Calculated properties

Calculations on Fe2CoO3 (I4/mmm) with PET-OMat-S (machine-learned potential) yield an elastic constant C44 of 60.15 GPa.
With PET-OMat-S (machine-learned potential), we obtain for TiRuNiAl (P4mm) an elastic constant C44 of 78.61 GPa, a Poisson's ratio (Hill average) of 0.288, a longitudinal speed of sound in a polycrystal of 6.405 km/s, a transverse speed of sound in a polycrystal of 3.497 km/s and an elastic Debye temperature of 487.0 K.